{"compound": "C4H9PO4S", "space_group": "Pc", "method": "r2SCAN+D3(BJ)", "volume per atom [Å^3/atom]": 10.6}
{"compound": "NaDyO2", "space_group": "R-3m, no. 166", "method": "SevenNet-0 (machine-learned potential)", "volume per atom [Å^3/atom]": 14.2}